compound  symmetry  method  remark  result
tungsten vanadium sulfide (WV$_3$S$_8$)  P-6m2, hexagonal  DFT-r2SCAN  doubtful: it includes the strain energy of another functional's geometry  formation energy from the elements -1.02 eV atom⁻¹
Cd$_6$PtAg intermetallic  Amm2, orthorhombic  DFT-PBEsol  doubtful: it relaxed to a cell whose proportions differ from the given one's by over 8%  cell volume per atom 19.9 Å³/atom